Simulation summary

At the DFT (r2SCAN) level, a Zn atom (neighbours O at 1.90, 2.00, 2.07 and 2.07 Å; nearest metal In at 2.87 Å; 2.81 Å from the defect) at interstitial H (charge 0; as H on metal; nearest metals Zn at 1.9 Å, Zn at 2.8 Å, Zn at 3.0 Å, In at 3.0 Å and In at 3.1 Å) in amorphous indium-zinc oxide (5:1 In:Zn) (remark: a learned potential made the glass; the isotropic part lacks core polarization; this form is never the stable one in HSE06) shows a ⁶⁷Zn Fermi contact coupling constant of -6.9 MHz, a principal ⁶⁷Zn hyperfine coupling constant of smallest magnitude of -6.7 MHz, a ⁶⁷Zn hyperfine principal value (intermediate in magnitude) of -6.9 MHz and a ⁶⁷Zn hyperfine principal value (largest in magnitude) of -7.0 MHz. At the PW6B95-D3(BJ)//ωB97X-D3(BJ) level, the prereaction complex for gas-phase formation of Ti(HCOO)Br₃ and HBr from TiBr₄ and HCOOH by protonolysis (spin singlet) (remark: not checked against measurements) shows a relative enthalpy at 298 K (vs. separated reactants) of -32.9 kJ mol⁻¹. At the rev-vdW-DF2//r2SCAN+rVV10 level, the reaction GeH4(g) → GeH3* + H* (dissociative adsorption; GeH3 goes to the Ge atom and H to the Ga atom) at the two atoms of one dimer (bare Ge and bare Ga) on clean germanium (001) surface with a 2×1 reconstruction (cell cross-section 2.56 nm² parallel to the surface) (remark: not checked against measurements) shows a binding energy before reaction (negative if bound) of -0.31 eV and an energy of the product relative to the separated reactants of -0.86 eV. At the r2SCAN+rVV10//rev-vdW-DF2 level, nickel monophosphide (Pbca) (remark: not checked against measurements) shows a formation enthalpy at 298 K including harmonic vibrational contributions, with solid Ni and black phosphorus as reference states of -0.481 eV atom⁻¹. According to transition-state theory on ωB97M(2)//PBE0-D3(BJ) with Lindemann falloff, the gas-phase reaction Al(N(CH3)2)2(dmap) → Al(CH3N(CH2)CH2CH(CH3)O)(N(CH3)2) + HN(CH3)2 (dmap: 1-dimethylamino-2-propoxide) (remark: the same calculation in ωB97M-V missed its lab check on main-group rates; the saddle lies below the separated products) has a log10(k_uni/s⁻¹) at 300 °C, 100 Pa N₂ buffer gas of -2.7. According to r2SCAN+rVV10, polar o-ZrO₂ with 3.12% of the cations replaced by Ba and 1.56% of the O sites left vacant as compensation (0% biaxially strained (111) film, disorder represented by a single Zr₃₁BaO₆₃ SQS, concerted polarization flip, polar and spacer layers exchanging roles) has a mean anion–cation relative displacement of 0.538 Å and an average effective charge carried by an anion during switching of -1.97 e. At the transition-state theory on r2SCAN+rVV10 (no better than guessing on published processes) level, the initial uptake of MoCl5 after the inhibitor aniline (100 Pa; a layer with a one-molecule gap in each cell wherever it stays) on bare Mo(110) versus α-cristobalite SiO2(101) with 4.9 Si-H per nm² (precursor at 10 Pa) (remark: this method missed its lab check on sticking probabilities; first steps on ideal surfaces, not a film's selectivity; the limits are for a further step that takes 1 s or no time; this approach missed its lab check on selectivity; uptake on Mo(110) may be too high) shows a lower limit of log10 of the uptake rate on Mo(110) over that on H-terminated cristobalite (250 °C) of 9, a lower limit of log10 of the uptake rate on Mo(110) over that on H-terminated cristobalite (400 °C) of 8, a lower limit of log10 of the uptake rate on Mo(110) over that on H-terminated cristobalite (550 °C) of 7.4, a upper limit of log10 of the uptake rate on Mo(110) over that on H-terminated cristobalite (250 °C) of 13.2, a upper limit of log10 of the uptake rate on Mo(110) over that on H-terminated cristobalite (400 °C) of 11.3 and a upper limit of log10 of the uptake rate on Mo(110) over that on H-terminated cristobalite (550 °C) of 10.1. According to DFT (PBEsol), a single Co adatom on monolayer WS2 (unreacted with the surface) (remark: the same calculation in r2SCAN+rVV10 missed its lab check) has an atomic binding energy to the surface, referenced to the atom in vacuum (positive if bound) of 3.17 eV. At the HISS level, interstitial O₂ in an amorphous In–Ga–Zn oxide with atomic ratio In:Ga:Zn = 2:1:3 (at a site beside a void where it rests at charge 0 as a triplet O2 molecule, with O bonded to Zn at 2.32 Å, and O bonded to Zn at 2.35 Å, Fermi level at the conduction band minimum, against O2 gas) (remark: a learned potential made the glass; not checked against measurements, and a related check on crystals missed; without dispersion; one site in one model; includes a lasting rearrangement of the glass) shows a defect formation energy E^f[X^q] for q = 0 of 1.99 eV. At the vdW-DF2 level, Si2H6 adsorbed on bare NiSi(010), in the setting Pnma, whose b is the shortest axis (coverage 0.89 per nm², intact) (remark: not checked against measurements; the thin slab distorts; the surface is metastable, as it has a lower form; at best metastable, as a reacted form is lower in r2SCAN+rVV10) shows a binding energy to the surface (negative if bound) of -0.24 eV. At the DFT (r2SCAN) level, O-site Cl in amorphous In-Ga mixed oxide ([In]:[Ga] = 3:1) (site average) (remark: a learned potential made the glass; not checked against measurements; some sites trap no further electrons; some of its traps are shallow in r2SCAN, and may ionise in a larger cell) shows a transition level ε(1+/1-) measured down from the CBM of -0.95 eV. According to DD-r2SCAN, the aluminum–gold complex (Al_Si–Au_Si) in diamond cubic elemental silicon (Fd-3m) (spin magnetic moments of 1 and 0 μB in charge states -1 and -2, respectively) (remark: such values missed their lab check) has a structural relaxation energy of the q = -1 state from the atomic positions of the q = -2 state of 0.13 eV, an electron–phonon coupling strength (Huang–Rhys factor) in charge state -1, from the geometry of charge state -2 of 8.4, an effective phonon energy ħΩ in charge state -1, along the -1/-2 configuration coordinate of 15 meV, a structural relaxation energy of the q = -2 state from the atomic positions of the q = -1 state of 0.13 eV, an electron–phonon coupling strength (Huang–Rhys factor) in charge state -2, from the geometry of charge state -1 of 8.4 and an effective phonon energy ħΩ in charge state -2, along the -1/-2 configuration coordinate of 15 meV. At the binary-encounter-Bethe (BEB) theory on Hartree-Fock orbitals with an ωB97M-V threshold level, gaseous AlBr3(NHMe2) (name: tribromo(dimethylamine)aluminium) (remark: not checked against measurements) shows a maximum total electron-impact ionization cross section of 21.7 Å² and an incident electron energy at maximum ionization cross section of 66 eV. According to a collision-limit estimate on ωB97M-V//PBE0-D3(BJ), the gas-phase reaction Ge(iBu)4 → Ge(iBu)3 + iBu (remark: not checked against measurements) has a log10 of the upper limit to the high-pressure-limit rate constant (s⁻¹) at 200 °C of -14.0, a log10 of the upper limit to the high-pressure-limit rate constant (s⁻¹) at 300 °C of -7.6 and a log10 of the upper limit to the high-pressure-limit rate constant (s⁻¹) at 400 °C of -3.2. According to ωB97M-V/C-PCM//B3LYP-D4, the aqueous cleavage of the Si-O bond of SiF3-OSO2OH (a cluster model of SiO2 in sulfuric acid) by water (associative pathway in pure water, 3 extra explicit H2O) (remark: this method missed its lab check) has an effective activation Gibbs energy at 25 °C (maximum rise above the lowest preceding minimum, reactants included) of 25.7 kJ mol⁻¹ and a log10 of the per-bond transition state theory rate in s⁻¹ at 25 °C in pure H2O of 8.3. At the transition-state theory on RPBE with r2SCAN+rVV10's prefactor level, a single Al adatom at a type-A step edge (square microfacet) of Cu(111) (remark: the same calculation in r2SCAN+rVV10 missed its lab check on barriers) shows a step-down hop rate per path at 25 °C of 630000 s⁻¹, a step-down hop rate per path at 100 °C of 1.4e+07 s⁻¹, a step-down hop rate per path at 250 °C of 5.1e+08 s⁻¹ and a step-down hop rate per path at 400 °C of 3.7e+09 s⁻¹. At the ωB97M-V//ωB97X-D3(BJ) level, the formation of the NbCl⁺/O⁻ ion pair in electron collisions with free NbOCl molecules (remark: not checked against measurements) shows a thermochemical threshold at 0 K of 13.11 eV. According to DFT (r2SCAN), an In atom (neighbours O at 2.07, 2.07, 2.13, 2.16 and 2.42 Å; nearest metal In at 3.31 Å; 2.84 Å from the defect) at interstitial H (charge +1; as a hydroxyl; nearest metals In at 2.7 Å, In at 2.7 Å, In at 2.8 Å, In at 3.0 Å and In at 3.1 Å) in amorphous 4:1:1 indium-gallium-zinc oxide (remark: not checked against measurements; a learned potential made the glass; the structure isn't a minimum in HSE06; includes a lasting rearrangement of the glass; without the cell's charged background, about 0.2 eV higher per unit of positive charge; with the core hole its sign may differ) has an initial-state In 1s core-level shift (CLS) from the mean In binding energy in the defect-free film of 0.36 eV and a change in the atom's initial-state In 1s binding energy on introducing the defect of -0.34 eV. According to rev-vdW-DF2//r2SCAN+rVV10, H₂S on clean diamond(100) with an (2×1) reconstruction of unbuckled dimers (0.99 intact molecules per nm²) (remark: the same calculation in r2SCAN+rVV10 missed its lab check; at best metastable, as a reacted form is lower in r2SCAN+rVV10) has a binding energy to the surface (negative if bound) of -0.29 eV. At the r2SCAN + T-matrix and Boltzmann transport level, Ca on Si's site in zinc-blende GeSi (F-43m) (ordered model, charge -2, Ca relaxed off the site, no free-carrier scattering, 1e20 defects/cm³) (remark: this method missed its lab check on dopants that give free carriers; the real, disordered material conducts heat much less well) shows a mean defect-induced phonon scattering rate at 0.5 THz of 0.074 ns⁻¹, a mean defect-induced phonon scattering rate at 1 THz of 1.5 ns⁻¹, a mean defect-induced phonon scattering rate at 1.5 THz of 22 ns⁻¹, a mean defect-induced phonon scattering rate at 2 THz of 140 ns⁻¹, a mean defect-induced phonon scattering rate at 3 THz of 130 ns⁻¹ and a mean defect-induced phonon scattering rate at 4 THz of 99 ns⁻¹. At the a collision-limit estimate on PBE0-D3(BJ) level, the gas-phase reaction RuO3 → RuO2 + O (remark: not checked against measurements) shows a log10 of the upper limit to the high-pressure-limit rate constant (s⁻¹) at 200 °C of -27.3, a log10 of the upper limit to the high-pressure-limit rate constant (s⁻¹) at 300 °C of -19.5 and a log10 of the upper limit to the high-pressure-limit rate constant (s⁻¹) at 400 °C of -14.0. According to optB86b-vdW on r2SCAN geometries, a platinum atom occupying an aluminum lattice site (Pt_Al) in AlTiN₂ (I4₁/amd) (ordered phase of the alloy) (remark: not checked against measurements) has a solution energy of Pt relative to bulk Pt and bulk Al of 5.82 eV. At the HSE06 on r2SCAN geometries level, an O atom (bonded to 4 In at 2.09 to 2.24 Å) in amorphous In2O3 (defect-free, quenched sample 1) (remark: such values missed their lab check; a learned potential made the glass) shows a NQCC C_Q for ¹⁷O of 3.04 MHz. At the HSE06 on r2SCAN geometries level, an In atom (neighbours O at 2.06, 2.10, 2.11, 2.27 and 2.27 Å; nearest metal Zn at 3.03 Å; 2.48 Å from the defect) at an O vacancy (charge +1; the missing O was bonded to 3 In and 1 Zn; nearest metals In at 2.3 Å, Zn at 2.5 Å, In at 2.5 Å, In at 2.6 Å and In at 3.0 Å) in amorphous In-Ga-Zn oxide (In:Ga:Zn = 1:3:6) (remark: not checked against measurements; a learned potential made the glass; it may ionize in a larger cell; this method's Ga and In couplings were 30 to 70% too small in two measured radicals; the isotropic part lacks core polarization; this form is never the stable one in HSE06) shows an a_iso(¹¹⁵In) of 121 MHz, a ¹¹⁵In HFCC (smallest-magnitude principal component) of 119 MHz, a principal value of A(¹¹⁵In) with the second-largest magnitude of 120 MHz and a ¹¹⁵In A-tensor principal value (largest by absolute value) of 125 MHz. At the HSE06 on r2SCAN geometries level, an O atom (bonded to 2 In and 1 Ga at 1.93 to 2.07 Å) in amorphous 2:1:1 indium-gallium-zinc oxide (pristine structure from quench run 1) (remark: such values missed their lab check; a learned potential made the glass) shows a NQCC C_Q for ¹⁷O of 5.12 MHz. According to ωB97M-V//ωB97X-D3(BJ), formation of the Si(SiH₃)⁻ product ion from gas-phase Si(SiH₃)₂⁻ by SiH₃ loss (remark: not checked against measurements) has a dissociation energy at 0 K of 3.04 eV. At the PBE0-D3(BJ)//ωB97X-D3(BJ) level, gaseous Si(CH2tBu)Cl3 (name: trichloro(neopentyl)silane) (remark: this method's mean absolute error is over its lab check's limit) shows an adiabatic EA of 0.39 eV. According to r2SCAN+rVV10, wurtzite-type GaN substituted with beryllium on 18.8% of the cation sites and compensating nitrogen vacancies on 6.25% of the nitrogen sites (σ = 0, Ga₃₉Be₉N₄₅ SQS (one configuration), homogeneous P reversal, wurtzite → h-BN-like → inverted wurtzite) (remark: not checked against measurements) has a ΔE_sw (switching barrier) of 406.8 meV per formula unit, a ΔE(reversed − initial), same dopant site occupancy of 27.2 meV per formula unit and a P_sp (half the switching charge along c) of 125.6 μC cm⁻². At the r2SCAN+rVV10//rev-vdW-DF2 level, Si2H6 adsorbed on Si-terminated tetragonal MoSi2(112) precovered with 7.3 O per nm² (1.24 nm² cell) (remark: the same calculation in rev-vdW-DF2 missed its lab check on clean surfaces; the surface itself rearranges; the layer rearranges into a lower form than its reference; may include a further rebuilding of the surface) shows a ΔE_ads (negative for stable adsorption) of -0.51 eV and a change in adsorption energy relative to the clean surface (positive = weaker binding) of -0.14 eV. According to optB88-vdW//r2SCAN+rVV10, the reaction NH2* + CF3C2H4SH → C3H4F3S* + NH3 on amorphous Si3N4 with 4.3 NH2 and 4.3 NH per nm² (1.16 nm² cell) (remark: not checked against measurements; its edge-sharing tetrahedra may be unusually reactive; one patch of a glass that a learned potential made; the slab has a lower form) has a final-state energy with products adsorbed, relative to reactants at infinite separation of -1.01 eV, an E(separated products) − E(separated reactants) of -0.44 eV and a gaseous product desorption energy of 0.57 eV. At the rev-vdW-DF2 level, WF6 (Pnma) (remark: not checked against measurements; has imaginary modes) shows a Δ_fG at T = 200 °C, harmonic, referenced to W(s) + F₂(g) at p(F₂) = 1 bar of -2.449 eV atom⁻¹, a Δ_fG at T = 300 °C, harmonic, referenced to W(s) + F₂(g) at p(F₂) = 1 bar of -2.387 eV atom⁻¹ and a Δ_fG at T = 400 °C, harmonic, referenced to W(s) + F₂(g) at p(F₂) = 1 bar of -2.327 eV atom⁻¹. At the r2SCAN-D4//ωB97X-D3(BJ) level, the gas-phase dissociative electron attachment e⁻ + BMe(NH2)2 → B(NH2)2⁻ + CH3 (remark: not checked against measurements) shows a thermochemical threshold at 0 K of 4.24 eV.